Calculated properties

When Ta2Mn3Ir (space group P63/mmc) is calculated with r²SCAN, the mass density is 13.79 g/cc, the E_compound − E_competing phases is 31 meV/atom, the E_coh per atom is 5.75 eV atom⁻¹ and the density of states at the Fermi level is 0.86 per eV per atom.

We ran r2SCAN+rVV10 on ordered Mg0.5Zn0.5SiAs2 (space group I-4, no. 82) and found that its mass density is 4.16 g/cc, its E_compound − E_competing phases is 14 meV/atom and its E_coh per atom is 3.50 eV atom⁻¹.